First-principles data

crystal & system & functional & remark & result \\
\hline
fluorinated monoclinic HfO2(001), with 7.6 bridging F per nm² & recoil ejection of O from the surface, T = 0 K, cell area A = 1.06 nm², outward recoil ⊥ surface, O bound to 3 substrate Hf atoms, height −1.71 Å relative to the topmost atom & r²SCAN & - & mean length of its O-Hf bonds to the surface (before the kick) 2.09 Å; Bader charge of the kicked O (before the kick) -1.30 e; mean Bader charge of the Hf bonded to it (before the kick) 2.64 e \\
amorphous Ga-Zn mixed oxide with a molar Ga-to-Zn ratio of 5:1 & Ga atom (bonded to 5 O; 2.91 Å from the defect) at interstitial H (charge -1; as H on metal; nearest metals Ga at 1.6 Å, Ga at 2.4 Å, Ga at 2.9 Å, Ga at 3.0 Å and Zn at 3.1 Å) & HSE06 on r²SCAN geometries & such values missed their lab check; a learned potential made the glass; usually not the lowest form at this charge; the sign means little, as η is near 1 & quadrupole coupling C_Q of ⁷¹Ga 11.3 MHz \\
pseudomorphic Os film on Ru(0001) & - & rev-vdW-DF2 & the same calculation in r2SCAN+rVV10 missed its lab check on wetting & energy per atom to add monolayer 1 from the unstrained bulk metal (negative if it wets) 0.11 eV; energy per atom to add monolayer 2 from the unstrained bulk metal 0.00 eV; energy per atom to add monolayer 3 from the unstrained bulk metal 0.02 eV; change in surface energy from the first monolayer, against the bulk metal 0.28 J/m²; binding energy per atom of the first monolayer against free atoms (positive if bound) 8.60 eV; energy per atom to bury the first monolayer under the substrate's top layer -0.13 eV \\
silicon oxycarbide (amorphous, 9 at% C, 0 at% H, model formula Si₄₂C₁₀O₆₄) & one HF molecule, saddle point at the diffusion bottleneck in one simulation cell, ring of 8 Si + 2 C + 6 O, center 1.92 Å from the nearest unperturbed host atom, closest contact d(H–O) = 1.54 Å & r²SCAN+rVV10 & the glass is a bond-switching model; for the intact gas, which may also react with the glass & harmonic wavenumber of the guest with the glass held still (highest mode) 3190 cm-1; harmonic wavenumber of the guest with the glass held still (2nd highest mode) 860 cm-1; harmonic wavenumber of the guest with the glass held still (3rd highest mode) 690 cm-1; harmonic wavenumber of the guest with the glass held still (4th highest mode) 450 cm-1; harmonic wavenumber of the guest with the glass held still (5th highest mode) 360 cm-1 \\
clean Co(0001) & MoO2Cl2 adsorbed on a full inhibitor layer of (dimethylamino)trimethylsilane (bound by SiMe3(NMe2) → SiC5H14N* + ½ H2; 2.0 per nm²), less one molecule per cell,, in-plane cell area 1.47 nm², pressure of the gas 10 Pa & transition-state theory on r²SCAN+rVV10 & not checked against measurements; with estimated vibrations & log10 of the equilibrium fractional coverage by the intact molecule, ignoring reactions (400 °C) 0.0 \\
an extra K atom in hydrogenated amorphous carbon (a-C:H) with 36% H & charge 0, mean over cells' lowest sites & r²SCAN & the glass is a bond-switching model; charge or spin leaves the guest in some cells; an electronic state is unsure & Bader charge of K 0.84 e; net spin moment 1 μB \\
tetragonal polymorph of Hf₀.₅Zr₀.₅O₂ (P42/nmc) with 6.25% of its cation sites taken by La and 6.25% by P & fully relaxed, single Hf₁₄Zr₁₄La₂P₂O₆₄ SQS & r²SCAN+rVV10 & the tetragonal cell is distorted, and is tetragonal only on average & effective coordination number of P 4.0; mean bond length of P 1.560 Å; effective coordination number of O 2.9; mean bond length of O 2.063 Å \\
CH₂CHCCH₂* → CH₂CHCCH* + H* on Mo(110) & - & harmonic transition-state theory on optB88-vdW//rev-vdW-DF2 & the same calculation in rev-vdW-DF2 missed its lab check on barriers & log10 of the forward rate constant in s⁻¹ (200 °C) 10.6; log10 of the forward rate constant in s⁻¹ (300 °C) 11.1; log10 of the forward rate constant in s⁻¹ (400 °C) 11.5; log10 of the backward rate constant in s⁻¹ (300 °C, per site at unit coverages) 4.4 \\